Simulation summary

Calculations on the neutral C interstitial in CsSrGa4H4 (P2/m) (40-atom supercell, referenced to the pure elements) with r2SCAN meta-GGA yield an energy of formation of 2.0 eV. Calculations on the (100) surface plane of BaSrZr2O6 (I-42m) (5.9 Å thin film) with GGA-PBE yield a VBM depth below vacuum of 5.0 eV. Calculations on a 2D sheet of TiSnSe2Te2 (Pm) (2L) with r²SCAN+D3(BJ) yield a cleaving energy of 0.3 J/m2. Calculations on the (11-20) surface of PbAl2HfO6 (P-3m1) (5.2 Å film) with GGA-PBE yield an electron affinity (EA) of 2.7 eV. Calculations on a neutral Ru vacancy in RuPdSi4 (R-3m) (24-atom cell, from the pure elements) with GGA-PBE yield an energy of formation of 1.6 eV. Calculations on the (110) surface plane of Heusler LaCu2In (7.2 Å thin film) with GGA-PBEsol yield a surface energy of 1.1 J/m2. With GGA-PBE, we obtain for the (10-10) surface of Zr2BC (R-3m) (4.8 Å film) a density of electronic states g(E) within roughly 0.2 eV on either side of the Fermi level of 0.699 states/eV per atom. Calculations on the (010) surface plane of auric oxide (Fdd2) (12.8 Å thin film) with DFT-LDA (remark: doubtful: it includes the strain energy of another functional's geometry) yield a surface energy of 1.5 J/m2. With GGA-PBEsol, we obtain for a neutral Ta vacancy (site 1 of 2) in TaSi2C3 (P3m1) (48-atom cell, from the pure elements) an energy of formation of 3.9 eV. Calculations on Ni2SbPS6 (P31m) with rev-vdW-DF2 yield a cell volume per atom of 19 A^3/atom. Calculations on Ta substituting for W in 2H-WS2 (P63/mmc) (1 in 8) with r²SCAN+rVV10 (remark: doubtful: it includes the strain energy of another functional's geometry) yield a substitution energy of -0.8 eV. With GGA-PBEsol, we obtain for AlFeCoNi (I4/mmm) a density of electronic states g(E) within roughly 0.4 eV on either side of the Fermi level of 0.789 states/eV per atom, a degree of spin polarisation around EF of -43.42 %, a maximum site-projected spin moment of 2.644 μB and a mixing enthalpy with respect to P4/mmm Fe2CoNi and P4/mmm Al2CoNi of -21.84 meV per atom.